{"compound": "Mg3Pd", "space_group": "No. 185", "system": "neutral magnesium vacancy (site 2 of 4), 24-atom cell, Pd-rich", "method": "HSE06", "remark": "doubtful: it includes the strain energy of another functional's geometry", "energy of formation [eV]": 0.2}